r2SCAN gives Ti4Ru3In [P4/mmm] an E_f of -0.57 eV atom⁻¹.